Computed values

clean (010)-oriented NiSi surface (Pnma convention, b shorter than a and c), surface Ni atom (bonded to 4 Si, and to Cl of the adsorbate; 0.1 Å above the adsorbate-free surface's top heavy atom; one of 2 alike) beside intact adsorbed PCl3, adsorbate coverage of 0.89 per nm² by r2SCAN ΔSCF on r2SCAN+rVV10 geometries (remark: its lab check passed, but had no case like this; the thin slab distorts; the surface is metastable, as it has a lower form; at best metastable, as a reacted form is lower) → ΔEB(Ni 2p3/2) relative to the substrate line -0.79 eV, Ni 2p3/2 XPS shift due to initial-state effects, measured from the substrate's own peak -0.75 eV, screening component of the substrate-referenced nickel 2p3/2 binding-energy shift -0.04 eV